* Zr2Pt3Si4 (space group P2_1/c), V_Si^{×} center (11-fold site), 36-atom simulation cell, with respect to the elemental phases: r2SCAN (remark: doubtful: the cells may differ in a second way, such as a distortion that only some of them made, so their differences needn't come from the stated change) formation energy E_f 1.09 eV
* NaYCo4O8 (space group F-43m), Y_Co^{×} center, 28-atom simulation cell, with respect to the elemental phases: PBEsol (remark: doubtful: a reported test of magnetic order or of stability may not show what is said of it) formation energy E_f -5.60 eV
* CaYPd5Si2 (space group P4/mmm), V_Si^{×} center, 36-atom simulation cell, with respect to the elemental phases: PET-OMAD-S (machine-learned potential) formation energy E_f 2.35 eV
* ordered In0.5Al0.5P (space group Pmm2), O_i^{×} center, 24-atom simulation cell, with respect to the elemental phases: MACE-MPA-0 (machine-learned potential) formation energy E_f -2.26 eV
* EuGe2-type BaSi2, Si_Ba^{×} center, in the silicon-rich limit, using a cell of 27 atoms: AM05 (remark: doubtful: it includes the strain energy of another functional's geometry) formation energy E_f 1.84 eV
* Ti3NbPt12 (space group P4/mmm), V_Ti^{×} center (site 1 of 2), 32-atom simulation cell, with respect to the elemental phases: MACE-MPA-0 (machine-learned potential) formation energy E_f 3.04 eV
* Rb3BiF6 (space group R3), O_i^{×} center, 30-atom simulation cell, with respect to the elemental phases: vdW-DF (remark: doubtful: it includes the strain energy of another functional's geometry) formation energy E_f 2.13 eV
* GaSF, V_Ga^{×} center in a sheet, 48-atom simulation cell, with respect to the elemental phases: r²SCAN+D3(BJ) formation energy E_f 6.46 eV
* Sc4Ru3In (space group P4/mmm), V_Sc^{×} center, 32-atom simulation cell, with respect to the elemental phases: PBEsol formation energy E_f 3.27 eV
* V2RhPt (space group Cmmm), neutral Pt-on-Rh antisite, 32-atom cell, from the pure elements: PBEsol formation energy E_f -0.46 eV
* Ni3AgIn2 (space group P-6m2), Ag_Ni^{×} center, 36-atom simulation cell, with respect to the elemental phases: PET-OMat-S (machine-learned potential) formation energy E_f 0.63 eV
* Y2MnPt3Al4 (space group P-4m2), neutral Mn-on-Pt antisite (4-fold site), 30-atom cell, from the pure elements: PBEsol (remark: doubtful: it relaxed to a cell whose proportions differ from the given one's by over 8%) formation energy E_f 2.57 eV
* Zr2SnS6 (space group P-3m1), neutral Sn interstitial, 36-atom cell, from the pure elements: rVV10 formation energy E_f 0.97 eV
* CsAu3S2 (space group P-3m1), O_i^{×} center, 36-atom simulation cell, with respect to the elemental phases: LDA (remark: doubtful: it includes the strain energy of another functional's geometry) formation energy E_f -0.66 eV
* In4GaNAs4 (space group I-4), V_In^{×} center, 30-atom simulation cell, with respect to the elemental phases: HSE06 (remark: doubtful: it includes the strain energy of another functional's geometry) formation energy E_f 4.66 eV
* AuCuSn3 (space group P-1), Au_Cu^{×} center, 30-atom simulation cell, with respect to the elemental phases: PBEsol formation energy E_f -0.36 eV
* La2Ag3CuSn4 (space group P-4m2), V_Sn^{×} center (site 2 of 3), 30-atom simulation cell, with respect to the elemental phases: HSE06 (remark: doubtful: it includes the strain energy of another functional's geometry) formation energy E_f 0.67 eV
* Ta3WTi2C6 (space group P-1), V_Ta^{×} center (site 2 of 2), 24-atom simulation cell, with respect to the elemental phases: r2SCAN formation energy E_f 4.38 eV
* ordered Mg0.2Cd0.2Zn0.6O (space group Cm), V_O^{×} center (site 5 of 5), 30-atom simulation cell, with respect to the elemental phases: r2SCAN formation energy E_f 3.44 eV
* HfRe3S4Te4 (space group R3m), neutral Hf interstitial, 24-atom cell, from the pure elements: optB86b-vdW (remark: doubtful: it includes the strain energy of another functional's geometry) formation energy E_f 0.17 eV
* ordered Sn0.3Ge0.3Si0.4 (space group Cm), V_Ge^{×} center (next to 1 Ge and 3 Si), 30-atom simulation cell, with respect to the elemental phases: HSE06 (remark: doubtful: it includes the strain energy of another functional's geometry) formation energy E_f 2.59 eV
* ZnInF5 (space group C2/c), V_In^{×} center, 28-atom simulation cell, with respect to the elemental phases: PBEsol (remark: doubtful: the cell isn't fully relaxed) formation energy E_f 11.70 eV
* Zr8Ga4CN3 (space group P-3m1), Ga_Zr^{×} center (site 3 of 4), 48-atom simulation cell, with respect to the elemental phases: PET-OMat-S (machine-learned potential) formation energy E_f 2.64 eV
* Rh2ZnB (space group P2_1/m), Rh_Zn^{×} center, 32-atom simulation cell, with respect to the elemental phases: r2SCAN formation energy E_f 1.44 eV